Computed values

Within r2SCAN, Cr1 In1 Mg1 O4 (Imma, #74) is found to have a calculated band gap of 2.65 eV.

Within HSE06, C4 K2 N4 Pt1 (Pccn, #56) is found to have a calculated band gap of 2.61 eV.

Al1 Ga2 In1 O6 (Pna21, #33) was studied in DD-RSH-CAM with spin-orbit coupling, where its calculated band gap equals 5.69 eV.

Within r2SCAN, Fe64 Mn1 Si63 (Pm-3m, #221) (NSP calculation) is found to have a calculated band gap of 0.00 eV.

KAgTe (P63/mmc) was studied in HSE06, where its calculated band gap equals 1.35 eV.

Within HSE06, B1 HoSb (remark: 4f levels left out) is found to have a calculated band gap of 0.00 eV.

Within HSE06, O4 Rb5 Y1 (Pmmn, #59) is found to have a calculated band gap of 3.11 eV.

Within HSE06, Br2 Cs1 Hg1 N1 O3 (P63/mmc, #194) is found to have a calculated band gap of 4.35 eV.

Within r²SCANh, Ca7 Cu16 S16 Zn1 (C2, #5) is found to have a calculated band gap of 1.68 eV.

Within r²SCAN+D4, Cu2 Zn1 (P-3m1, #164) is found to have a calculated band gap of 0.00 eV.

Mg3MnTe4 (P-4m2) was studied in HSE06, where its calculated band gap equals 3.34 eV.

Within r²SCAN+rVV10, Au3 Hf1 Te4 (P-43m, #215) is found to have a calculated band gap of 0.00 eV.